{"formula": "Cs2LiBiCl6", "sg": "Fm-3m, #225", "xc": "PET-OMat-S (machine-learned potential)", "volume [Å³/atom]": 31.1}
{"formula": "VIrCo", "sg": "P63/mmc, #194", "xc": "MS2", "remark": "doubtful: it includes the strain energy of another functional's geometry", "formation energy [eV/atom]": -0.38}
{"formula": "Sn2CGe", "sg": "P63mc, #186", "case": "-3.6% equibiaxial strain in (10-10), other strain components zero", "xc": "r²SCAN+SOC", "density of states within about 0.2 eV of the Fermi level [states/eV per atom]": 0.140, "energy relative to the unstrained cell [meV/atom]": 37.34, "mean in-plane stress, positive in tension [GPa]": -8.252}
{"formula": "Ta2Pb", "sg": "I4/mmm, #139", "case": "-3.6% equibiaxial strain in (110), other strain components zero", "xc": "r²SCAN", "remark": "without LO-TO splitting", "highest zone-center phonon [cm-1]": 187}